DFT results

Ca3ZnAl2Si3 (P-62m, no. 189) | DFT-r2SCAN | rigidity modulus 47 GPa | elastic modulus 112 GPa
Nb2Co3Sn2 (R3m, no. 160) | DFT-r2SCAN | rigidity modulus 80 GPa | elastic modulus 209 GPa
Fe5Te4 (P4mm) | DFT-r2SCAN | rigidity modulus 24 GPa | elastic modulus 60 GPa
CuZn2AlSe4 (I-42m, no. 121) | DFT-r2SCAN | rigidity modulus 31 GPa | elastic modulus 80 GPa
Rb2AgVSe4 (Ibam, no. 72) | r²SCAN+rVV10 | rigidity modulus 11 GPa | elastic modulus 29 GPa
TiV2C3 (P-3m1, no. 164) | DFT-PBEsol | rigidity modulus 218 GPa | elastic modulus 529 GPa
HfVO4 (P21/c, no. 14) | r²SCAN+U | rigidity modulus 71 GPa | elastic modulus 178 GPa
In11S16 (R-3m, no. 166) | DFT-PBEsol | rigidity modulus 18 GPa | elastic modulus 49 GPa
Ba2Sr2LaAl3Ta2O15 (R-3m, no. 166) | DFT-r2SCAN | rigidity modulus 113 GPa | elastic modulus 282 GPa
Lu3Sc4MgIr8 (Pm-3m) | DFT-r2SCAN | rigidity modulus 80 GPa | elastic modulus 207 GPa
Pt3Te (I4/mmm, no. 139) | r²SCAN+D4 | rigidity modulus 41 GPa | elastic modulus 103 GPa
Mg3Nb2N5 (C2/m, no. 12) | DFT-r2SCAN | rigidity modulus 162 GPa | elastic modulus 389 GPa